At the r²SCAN level, SrMgPdZn2 (Imm2) shows a reflectance (450 nm) of 65 %, a reflectance (550 nm) of 77 %, a reflectance (633 nm) of 78 % and a reflectance (650 nm) of 79 %.
At the r²SCAN level, BaNiZn₂Ga (P4/mmm) shows a reflectance (450 nm) of 59 %, a reflectance (550 nm) of 57 %, a reflectance (633 nm) of 54 % and a reflectance (650 nm) of 52 %.
According to r²SCAN, Cu₃Ag (Cmcm) has a reflectance (450 nm) of 56 %, a reflectance (550 nm) of 67 %, a reflectance (633 nm) of 76 % and a reflectance (650 nm) of 79 %.
At the r²SCAN level, LaPdGa₃ (Cmcm) shows a reflectance (450 nm) of 47 %, a reflectance (550 nm) of 50 %, a reflectance (633 nm) of 53 % and a reflectance (650 nm) of 54 %.
According to r²SCAN, BaAu₃Ge (P4/nmm) has a reflectance (450 nm) of 49 %, a reflectance (550 nm) of 51 %, a reflectance (633 nm) of 53 % and a reflectance (650 nm) of 54 %.
At the r²SCAN level, PuSi₂ (plutonium disilicide) (I4₁/amd) shows a reflectance (450 nm) of 53 %, a reflectance (550 nm) of 55 %, a reflectance (633 nm) of 57 % and a reflectance (650 nm) of 57 %.
According to r²SCAN, Ca4MgTa3N8 (R-3m) has a reflectance (450 nm) of 28 %, a reflectance (550 nm) of 23 %, a reflectance (633 nm) of 20 % and a reflectance (650 nm) of 19 %.
At the r²SCAN level, ErPt₄In (F4̄3m) shows a reflectance (450 nm) of 51 %, a reflectance (550 nm) of 60 %, a reflectance (633 nm) of 54 % and a reflectance (650 nm) of 53 %.